crystal, symmetry, system, theory, remark, result
Zn2RhTi3, P4mm, -, BLYP, doubtful: it includes the strain energy of another functional's geometry, formation energy from the elements -0.38 eV atom⁻¹
NbWO5, P4/nmm, -, r²SCAN, -, volume 14.2 Å³/atom
Ag2MgAsS4, I-4, "V_As^{0}, 32-site supercell", r²SCAN, -, mean radial shift ⟨Δr⟩ of the defect's first neighbours (negative if inward) -0.142 Å; maximum atomic displacement in the host lattice 0.869 Å
MoZrTi2Se3S5, Cm, -, rVV10, -, formation energy from the elements -1.15 eV atom⁻¹
(11-20)-oriented MoVN2 surface, P-6m2, 5.6 Å thin film, HSE12s, doubtful: it includes the strain energy of another functional's geometry, surface energy γ 2.84 J m-2
CuAu-ordered InCuS2, -, "Pb_In, substituted fraction x = 1/8", PET-OMAD-S (machine-learned potential), -, substitution energy 1.14 eV
GaScMg, P31m, "V_Ga^{0} (next to 6 Mg and 3 Sc), 27-atom cell, μi = μi(pure element)", MACE-MPA-0 (machine-learned potential), -, formation energy 1.60 eV
GaIr2, P2/m, "V_Ir^{0} (next to 2 Ga and 10 Ir), 24-site supercell", PBEsol, -, DOS within ~0.4 eV of EF 0.630 states/eV per atom